Calculations on Y4SnGeSe2 (P2/m) (on the lattice of Sc4SnGeSe2) with GGA-PBEsol yield a density of states within about 0.2 eV of the Fermi level of 0.285 states/eV per atom. With r²SCAN, we obtain for TaTiSi (P4/nmm, no. 129) a density of states within about 0.2 eV of the Fermi level of 0.506 states/eV per atom.